| crystal | system | method | remark | energy of O in the substitutional position above its ground-state configuration there [eV] | interstitial oxygen energy relative to the most stable oxygen state there [eV] |
|---|---|---|---|---|---|
| O migration along the fcc Ir Σ11 (113)[1-10] symmetric tilt GB | - | RPBE | the same calculation in r2SCAN missed its lab check | 0.00 | 0.62 |
| O diffusion along the coincidence interface of W(001) with TiN(001) | 8:9 coincidence cell, rotation angle 45°, TiN strained by -0.2% and -0.2% | PBEsol | the same calculation in r2SCAN missed its lab check; an idealized interface | 0.72 | 0.00 |